Within RPBE//rev-vdW-DF2, the reaction C2H6* → C2H5* + H* on Ru(0001) is found to have an apparent activation barrier, referenced to the gas-phase reactant of 1.12 eV. Within optB88-vdW//rev-vdW-DF2, the decomposition of H₂O* to OH* + H* over silicon-terminated tetragonal MoSi₂(112) with preadsorbed oxygen (12.1 atoms/nm²) (slab area 1.24 × 10⁻¹⁴ cm² per cell) (remark: the same calculation in rev-vdW-DF2 missed its lab check on clean surfaces' barriers; the layer has a lower arrangement that the search missed; the surface itself rearranges; may include a further rebuilding of the surface; any barrier to entering the layer is left out) is found to have an apparent activation barrier, referenced to the gas-phase reactant of -0.58 eV. Within r2SCAN+rVV10//rev-vdW-DF2, HF decomposition (HF* → F* + H*) over C-modified Mo(110) with 11.6 C adatoms per nm² (slab area 1.12 × 10⁻¹⁴ cm² per cell) (remark: the same calculation in rev-vdW-DF2 missed its lab check on clean surfaces' barriers; the layer has a lower arrangement that the search missed; the surface itself rearranges; counts from the reactant's rearranged layer; the search may have missed a lower arrangement of the layer; may include a further rebuilding of the surface; any barrier to entering the layer is left out) is found to have an apparent activation barrier, referenced to the gas-phase reactant of -0.19 eV. the reaction Ir(MeCp)(chd)* → Ir(cyclo[CH2CHCHCHCHCH])(MeCp)* + H* on Ir(111) precovered with 7.4 O per nm² (1.61 nm² cell, chd: 1,3-cyclohexadiene) was studied in r2SCAN+rVV10//rev-vdW-DF2 (remark: the same calculation in rev-vdW-DF2 missed its lab check on clean surfaces' barriers; any barrier to entering the layer is left out), where its apparent activation barrier, referenced to the gas-phase reactant equals -1.06 eV. Within r2SCAN+rVV10//rev-vdW-DF2, the reaction Rh(acac)(CO)2* → Rh(acac)(CO)* + CO* on Rh(111) precovered with 23.5 B per nm² (1.57 nm² cell, acac: acetylacetonate) (remark: the same calculation in rev-vdW-DF2 missed its lab check on clean surfaces' barriers; the layer has a lower arrangement that the search missed; the surface itself rearranges; the search may have missed a lower arrangement of the layer; only an estimate, as no saddle converged; the slab's lower magnetic state isn't used) is found to have an apparent activation barrier, referenced to the gas-phase reactant of -2.88 eV and an ETS(covered) − ETS(clean), both relative to the gas phase of 0.83 eV. Within RPBE//rev-vdW-DF2, the dissociation of adsorbed CH₃CH₂OH into adsorbed CH₃CHOH and H on Cu(111) is found to have an apparent activation barrier, referenced to the gas-phase reactant of 1.58 eV. Within r2SCAN+rVV10//rev-vdW-DF2, the reaction Cu(hfac)2* → Cu(hfac)* + hfac* on Al-terminated θ-CuAl2(001) precovered with 2.7 CH3 per nm² (1.83 nm² cell, hfac: hexafluoroacetylacetonate) (remark: the same calculation in rev-vdW-DF2 missed its lab check on clean surfaces' barriers; the saddle has no imaginary mode on a rigid slab; the surface itself rearranges) is found to have an apparent activation barrier, referenced to the gas-phase reactant of -6.29 eV and an ETS(covered) − ETS(clean), both relative to the gas phase of -0.33 eV. the reaction Co(CO)4* → Co(CO)3* + CO* on Co(0001) was studied in r2SCAN+rVV10//rev-vdW-DF2 (remark: the same calculation in rev-vdW-DF2 missed its lab check; it probably has a faster way to split; further bonds break past the saddle), where its apparent activation barrier, referenced to the gas-phase reactant equals -3.35 eV. scission of SiF₃N(CH₃)₂* into SiF₂N(CH₃)₂* and F* on the (011) face of PtSi terminated by Si (axes b < a < c) was studied in RPBE//rev-vdW-DF2, where its apparent activation barrier, referenced to the gas-phase reactant equals 0.84 eV. the reaction Ni(iPr-amd)2* → Ni(CH3CH(CH2)NC(CH3)NCH(CH3)CH3)(iPr-amd)* + H* on Al/Ni-terminated NiAl(110) precovered with 2.4 CH3 per nm² (1.64 nm² cell, iPr-amd: N,N'-diisopropylacetamidinate) was studied in rev-vdW-DF2 (remark: this method missed its lab check on clean surfaces' barriers; any barrier to entering the layer is left out), where its apparent activation barrier, referenced to the gas-phase reactant equals -0.33 eV. SiH₂Cl₂* → SiHCl₂* + H* on Si-terminated C54-TiSi₂(111) with 8.8 Br/nm² preadsorbed (slab area 1.36 × 10⁻¹⁴ cm² per cell) was studied in RPBE//rev-vdW-DF2 (remark: the layer has a lower arrangement that the search missed; the surface itself rearranges; counts from the reactant's rearranged layer; the top may be too high, as its layer is in a higher form than the reactant's; the search may have missed a lower arrangement of the layer; may include a further rebuilding of the surface; the layer is metastable), where its apparent activation barrier, referenced to the gas-phase reactant equals 3.02 eV. Within rev-vdW-DF2, the reaction CH3CCH* → CH3CC* + H* on Al-terminated RuAl(100) (remark: this method missed its lab check) is found to have an apparent activation barrier, referenced to the gas-phase reactant of -0.74 eV. the reaction Co(iPr-amd)2* → Co(CH3CH(CH3)NC(CH2)NCH(CH3)CH3)(iPr-amd)* + H* on Si-terminated CoSi2(111) precovered with 5.4 Cl per nm² (1.49 nm² cell, iPr-amd: N,N'-diisopropylacetamidinate) was studied in rev-vdW-DF2 (remark: this method missed its lab check on clean surfaces' barriers), where its apparent activation barrier, referenced to the gas-phase reactant equals -0.73 eV. Within optB88-vdW//rev-vdW-DF2, loss of one Br atom from adsorbed SiBrCl₃ to the surface, forming SiCl₃* and Br*, on Si-terminated Mo₃Si(110) (remark: the same calculation in rev-vdW-DF2 missed its lab check; DFT didn't follow the whole path) is found to have an apparent activation barrier, referenced to the gas-phase reactant of -0.38 eV. acac loss from adsorbed SiH₃OC(CH₃)(CHC(CH₃)(O)), giving acac* + SiH₃*, on Co/Si-terminated CoSi(100) (acac: acetylacetonate) was studied in r2SCAN+rVV10//rev-vdW-DF2 (remark: the same calculation in rev-vdW-DF2 missed its lab check; it probably has a faster way to split; the slab's lower magnetic state isn't used), where its apparent activation barrier, referenced to the gas-phase reactant equals -2.13 eV. the reaction SiI2* → SiI* + I* on Si-terminated NbSi2(10-12) was studied in RPBE//rev-vdW-DF2, where its apparent activation barrier, referenced to the gas-phase reactant equals -1.41 eV.